First-principles data

r2SCAN meta-GGA predicts that an N vacancy with added 2 F near the interface of SiO2 on GaN(1-100) (0.5 Å into the GaN from interface 1) (remark: one site in one model; a metastable level in HSE06; its depth differs with its charge; the same calculation in HSE06 missed its lab check) has an E(0/-1) − EV, with EV of GaN of 1.92 eV.
HISS predicts that V_N near the Si3N4/GaN interface on the polar faces of GaN (interface 1 (Si3N4 on Ga-polar GaN(0001)), 3.9 Å into the GaN) (remark: one site in one model; a metastable level in HSE06; the same calculation in HSE06 missed its lab check) has an E(+3/+2) − EV, with EV of GaN of 0.91 eV and an E(+2/+1) − EV, with EV of GaN of 0.83 eV.
TASK gives substitutional Zn on the Ga site near the interface of Al2O3 on GaN(0001) (interface 1 (Al2O3 on Ga-polar GaN(0001)), 3.4 Å into the GaN) (remark: one site in one model; the same calculation in HSE06 missed its lab check) an E(0/-1) − EV, with EV of GaN of 0.15 eV.